DFT results

At the DFT-r2SCAN level, RuZr₂Ge (P2₁/m) shows an average nearest-neighbor distance at the 9-coordinate Ru site of 2.776 Å.